Computed values

According to GGA-PBEsol, α-O4Sr2V has a magnetic moment per atom of 0.12 Bohr magnetons per atom.
According to GGA-PBE, TiFe2Co2Ni7 (P-4m2) (on the lattice of MnFe2Co2Ni7) (remark: doubtful) has a magnetic moment per atom of 0.97 Bohr magnetons per atom.
At the r²SCAN level, AlFeNiPt (F-43m) shows a magnetic moment per atom of 0.90 Bohr magnetons per atom.
According to GGA-PBE, O4RhSr2 (I4/mmm) (under 5 GPa) has a magnetic moment per atom of 0.11 Bohr magnetons per atom.
According to GGA-PBEsol, CoSi (Pmmn) has a magnetic moment per atom of 0.18 Bohr magnetons per atom.
At the GGA-PBE level, Co12GeLa4 (Im-3m) shows a magnetic moment per atom of 0.72 Bohr magnetons per atom.
According to GGA-PBE, Cd2CoMgO4 (P3m1) (remark: not the ground state) has a magnetic moment per atom of 0.38 Bohr magnetons per atom.
According to GGA-PBEsol, O4TiV (Cmmm) (ε_[001] = +0.5%, uniaxial) has a magnetic moment per atom of 0.17 Bohr magnetons per atom.